At the vdW-DF3-opt2 level, a (10-10)-oriented surface of Pt3 Sc2 Sn1 (space group P-3m1, trigonal) (thickness t = 11.9 Å) shows a work function of 4.26 eV. According to PET-OMat-S (machine-learned potential), a neutral La-on-In antisite in In2 La6 O1 (space group Fm-3m, cubic) (36 atoms per supercell, pure elements as reference) has a formation energy of 1.41 eV. According to PBEsol, a (100)-oriented surface of P2 Ru2 Sc1 (space group I4/mmm, tetragonal) (thickness t = 4.0 Å) has a work function of 4.69 eV. According to vdW-DF-cx, ordered LaAu<sub>2</sub>Ga<sub>1.5</sub>Al<sub>0.5</sub> (space group C222, orthorhombic) has a near-Fermi-level density of states (DOS, window half-width ≈ 0.4 eV) of 0.511 states/eV per atom. At the PBEsol level, Cr1 V5 (space group Cmmm, orthorhombic) (remark: without LO-TO splitting) shows a top zone-centre optical mode of 292 cm-1. At the r²SCAN level, the (100) surface of Ta6CrRu (space group I4/mmm) (11.2 Å film) shows a near-Fermi-level density of states (DOS, window half-width ≈ 0.2 eV) of 0.891 states/eV per atom. At the HISS level, a (010)-oriented surface of Br2 Ta1 Te2 (space group C2/m, monoclinic) (thickness t = 12.5 Å) shows a near-Fermi-level density of states (DOS, window half-width ≈ 0.2 eV) of 0.257 states/eV per atom. At the PBEsol level, a (010)-oriented surface of Cr1 Rh2 (space group Cmcm, orthorhombic) (thickness t = 20.5 Å) shows a surface formation energy of 3.16 J m⁻².